Calculated properties

(10-10) Sc6RuGe2 surface [P-62m], 6.2 Å film by DFT-HSE06 → work function 3.04 eV
InSb2Se, neutral indium-site vacancy (VIn) in a sheet, 36-atom cell by DFT-PBEsol (remark: doubtful) → work function 5.25 eV